compound & space group & case & functional & ⟨d(Si–Ga)⟩ (defect Si, 4 neighbors, 64-site cell, 1 k-point) [Å] \\
\hline
zinc-blende GaAs & F-43m & Se on As's site next to Si on As's site, charge 0, Cs symmetry & PBEsol at r2SCAN's lattice & 2.370 \\